{"formula": "reduced-density amorphous InGaZnO4 (ρ = 5.24 g cm⁻³)", "case": "Ga atom (neighbours O at 1.82, 1.85, 1.86 and 1.91 Å; nearest metal Ga at 2.76 Å; 1.93 Å from the defect) at an O vacancy (charge +2; the missing O was bonded to 1 In and 2 Ga; nearest metals Ga at 1.9 Å, Ga at 2.2 Å, In at 2.7 Å, Ga at 3.2 Å and Zn at 3.5 Å)", "xc": "HSE06 ΔSCF on r2SCAN geometries", "remark": "not checked against measurements; a learned potential made the glass; without the cell's charged background, about 0.2 eV higher per unit of positive charge", "E_B(Ga 2p) − ⟨E_B(Ga 2p, defect-free film)⟩ [eV]": 0.91}